freestanding (-111)-oriented monoclinic HfO2 (P21/c) thin film with a thickness of 5 cation layers, 4 O replaced by 2 F apiece on each surface per 44 Å² cell by one-shot HSE06 on r2SCAN+rVV10 orbitals and geometries (remark: this method missed its lab check; the k-mesh can miss a band edge) => bulk-referenced ionization potential (average of the two surfaces) 10.70 eV